Computed values

1. crystalline FeCl2 (C2/m), etch reaction FeCl2(s) + 2 NH3(g) → FeCl2(NH3)2(g): HSE06-D3(BJ)//r²SCAN+rVV10 (remark: only r2SCAN+rVV10 has a lab check's verdict) energy of the overall reaction per atom removed 0.17 eV